Computed values

GGA-PBEsol gives the band of the O-H stretch of weakly hydrogen-bonded OH bonded to Si (the lower in wavenumber of 2 such; 4 modes per cell) at the reacting site before the step O-H* + MoOCl4 → O-MoOCl3* + HCl on hydroxylated α-cristobalite SiO2(101) (single silanols, 4.9 OH/nm²) (1.6 nm² supercell) a mean length of the stretching bonds of 0.985 Å.